| crystal | space group | system | theory | remark | result |
|---|---|---|---|---|---|
| AgSe | F-43m | Li(Ag), 1-in-16 replacement | RPBE | - | N(E) within ~0.4 eV of E_F 0.859 states/eV per atom |
| Nb6Ta4ZrHfN12 | Cm | - | r²SCAN | - | N(E) within ~0.4 eV of E_F 0.269 states/eV per atom; mixing energy relative to HfTa2Nb3N6 and ZrTa2Nb3N6 in the Pm structure 0.046 meV atom⁻¹ |
| Al2Mg | P-3m1 | V(Mg) (q = 0), 24 atoms per supercell | LDA | - | N(E) within ~0.4 eV of E_F 0.427 states/eV per atom |
| Mo2W5Ta | Pm | V(W) (q = 0) (next to 1 Mo, 1 Ta and 6 W), 32 atoms per supercell | r²SCAN | - | N(E) within ~0.4 eV of E_F 0.492 states/eV per atom |
| YMg4Ca | F-43m | Mn(Mg), 1-in-16 replacement | optB88-vdW | - | N(E) within ~0.4 eV of E_F 0.848 states/eV per atom; spin polarization near E_F -9.99 %; maximum local spin moment 3.941 Bohr magnetons |
| AlNi4La | P-6m2 | - | PBE | - | N(E) within ~0.4 eV of E_F 0.678 states/eV per atom |
| D03 W3Ta | - | - | PBE | - | N(E) within ~0.4 eV of E_F 0.392 states/eV per atom |
| Zr2Hf3N5 | R-3m | - | optB88-vdW | - | N(E) within ~0.4 eV of E_F 0.320 states/eV per atom |
| Ni3CoSi8 | Cmmm | As(Si) (next to 2 Co, 2 Ni and 6 Si), 6.25% As doping | PBEsol | - | N(E) within ~0.4 eV of E_F 0.250 states/eV per atom |
| pyrite-type RhTe2 | - | As(Te), 1-in-16 replacement | r²SCAN | - | N(E) within ~0.4 eV of E_F 0.588 states/eV per atom |
| Pd6Si2Ge | P-6 | - | PBE | - | N(E) within ~0.4 eV of E_F 0.214 states/eV per atom |
| Hf3CN2 | P-3m1 | P(C), 1-in-4 replacement | PBEsol | - | N(E) within ~0.4 eV of E_F 0.284 states/eV per atom |
| δ′-Ti2N | - | C(N), 25% C doping | LDA | - | N(E) within ~0.4 eV of E_F 0.496 states/eV per atom |
| Ti2TaNbCo12 | I4/mmm | - | PW91 | - | N(E) within ~0.4 eV of E_F 1.147 states/eV per atom |
| WTaN2 | Pmm2 | - | PBE | - | N(E) within ~0.4 eV of E_F 0.397 states/eV per atom |
| Cs2NO8I | I-4m2 | - | PBEsol | doubtful: the average over energy may be far from the value at the Fermi level itself, and can even change the other way | N(E) within ~0.4 eV of E_F 0.640 states/eV per atom |